DFT-PBE predicts that HfWMo₂N₄ in P2/m, no. 10 ((100) plane strained biaxially by +0.5%) has a lattice constant a of 4.974 Å, a lattice constant b of 2.940 Å, a lattice constant c of 5.805 Å, a density of 11.94 g/cm³, a mean distance to the nearest neighbour of 2.198 Å and a shortest distance from N to its first shell of neighbours of 2.175 Å.